First-principles data

## freestanding ZrO₂ membrane with (1̄11) faces and 6 cation layers, derived from the monoclinic P21/c polymorph, Gd-doped in the first subsurface cation layer, 2 Gd on Zr sites and 1 oxygen vacancy per 44 Å², unpassivated
r2SCAN+rVV10 results
remark: not checked against measurements
solution energy with chemical potentials set by bixbyite-type Gd₂O₃ and m-ZrO₂: 0.362 eV per Gd
change in the vacuum level difference across the slab relative to the undoped slab (surface closer to the dopants minus surface farther away): -0.07 eV

## unsupported 6-cation-layer (001) slab cleaved from ferroelectric o-Hf₀.₅Zr₀.₅O₂ (Pca21), polar axis c, Hf and Zr in alternate planes, 1×2 cell, with 2 × (OH⁻ added on the positive face and H⁺ added on the negative face), doped with 2 Gd for Hf and 1 O vacancy per 53 Å² cell, dopants in the outermost cation layer at the polarization's positive face
r2SCAN on r2SCAN+rVV10 geometries results
remark: not checked against measurements; includes a lasting rearrangement of the host
solution energy with chemical potentials set by bixbyite-type Gd₂O₃ and m-HfO₂: -0.372 eV per Gd

## a free-standing (001) film of 6 cation layers cut from monoclinic (P21/c) HfO2, 2×1 cell, bare, doped with 2 Gd for Hf and 1 O vacancy per 53 Å² cell, dopants in the second cation layer
r2SCAN+rVV10 results
remark: not checked against measurements; includes a move of the O vacancy to the surface
solution energy with chemical potentials set by bixbyite-type Gd₂O₃ and m-HfO₂: 0.387 eV per Gd
change in the vacuum level difference across the slab relative to the undoped slab (surface closer to the dopants minus surface farther away): -1.11 eV